Calculated properties

low-density amorphous InGaZnO4 (4.75 g/cm³), O atom (bonded to 1 In, 1 Ga and 1 Zn; 3.42 Å from the defect) at interstitial H (charge -1; as H on metal; nearest metals Ga at 1.6 Å, In at 2.6 Å, Zn at 2.7 Å, In at 3.4 Å and Ga at 3.6 Å) by LAK on r²SCAN geometries (remark: such values missed their lab check; a learned potential made the glass; usually not the lowest form at this charge) → quadrupole coupling C_Q of ¹⁷O 4.13 MHz